Simulation summary

* Au4InSn2 in Pbam: MS-PBEl DOS near E_F (about ±0.4 eV) 0.343 states/eV per atom
* PtCuAl4 (100) in C2/m, 13.4 Å thick film: HSEsol (remark: doubtful: it includes the strain energy of another functional's geometry) surface energy σ 1.43 J/m2
* Ni2AgSn (100) in Ama2, 8.8 Å thick film: MS0 DOS near E_F (about ±0.2 eV) 0.692 states/eV per atom
* Mg2YBiO6 in R3, neutral vacant Y site, 40-atom supercell: optB86b-vdW total spin magnetic moment of the cell 3 Bohr magnetons, maximum spin magnetic moment on a single atom 0.544 Bohr magnetons
* YbCdGe in P31m, Hg-for-Cd substitution, 1-in-9 replacement: SG4 (remark: doubtful) DOS near E_F (about ±0.4 eV) 0.176 states/eV per atom
* dialuminum trisulfide (Al2S3) in C2/m, (100) surface plane, 22.3 Å thick film: TM conduction band minimum below the vacuum level 4.40 eV
* CaGa2AsPO7 in R3: HSE06 computed bandgap 4.95 eV
* sphalerite (zinc monosulfide), Nb-for-Zn substitution, 1-in-16 replacement: DD-PBE0 (remark: doubtful: the moment doesn't fit the electron count, so bands are partly filled on this k-mesh) computed maximum bandgap in the neighbourhood of the Fermi energy 1.829 eV, computed energy of the lowest unoccupied state relative to the highest occupied state 0.000 eV, total spin magnetic moment of the cell 1.25 Bohr magnetons, maximum spin magnetic moment on a single atom 0.922 Bohr magnetons; vs experiment: undoped ZnS (zinc blende, F-43m): band gap 3.68 eV (direct, bulk)
* In4Al2P3As3 in R3: MS0 electron effective mass 0.09 m0
* Hf4Ru5Sn in P4/mmm: PBEsol wavenumber of the lowest-lying optical phonon at the Brillouin zone centre (negative if imaginary) 51.53 cm⁻¹
* TaSn2S2Se4 in P3m1: r2SCAN+D3(BJ) cell length a 3.668 Å, length of lattice vector c 18.42 Å
* CsGaCl3 (010) in P-1, 13.3 Å thick film: HSE06 ionization potential 6.54 eV
* ordered MoSe1.5Te0.5 in Pm, two-dimensional (2D) nanosheet, 2-layer: rMS-RPBEl (remark: doubtful) work function Φ 5.05 eV
* Y2SbTe in R-3m: PET-OMat-S (machine-learned potential) bulk modulus B 61 GPa
* YPdTl in P31m, In-for-Tl substitution, 1-in-9 replacement: r2SCAN+D3(BJ)-ATM energy of substitution -0.53 eV
* YScPt2 (110) in Fm-3m, 9.5 Å thick film: r2SCAN mean nearest-neighbour (NN) spacing 2.757 Å, film thickness measured between the outermost atomic centers 7.712 Å, minimum interatomic distance 2.694 Å
* NdRu2P2 in I4/mmm: PBEsol+U+SOC (remark: not the ground state) total magnetic moment per atom 0.61 μ_B/atom
* La2AuP2O in C2/m: HSE06 (remark: doubtful: it includes the strain energy of another functional's geometry) E_form -1.89 eV per atom
* Gd3CuSnS7 in P63, neutral S vacancy (site 1 of 3), 24-atom cell, from the pure elements: PBEsol E_form 1.42 eV
* LiLa2FeO6 in R-3, Pd-for-Fe substitution, 1-in-4 replacement: PBE0-1/3 (remark: not the ground state; doubtful) computed maximum bandgap in the neighbourhood of the Fermi energy 2.064 eV
* Mn3Fe5 (11-20) in R-3m, 4.8 Å thick film: PBEsol (remark: doubtful: the cells may be in different spin or electronic states, so their differences needn't come from the stated change) total magnetic moment per atom 1.75 μ_B/atom
* ordered HgAl1.5Ga0.5Se2 in Cm: PBEsol avg. distance from Al to its 4 NNs 2.467 Å
* NbSeSI2 in P-1: mTASK computed bandgap 1.99 eV
* Au13Cu2 in P-1: SG4 (remark: doubtful: it includes the strain energy of another functional's geometry) E_form 0.00 eV per atom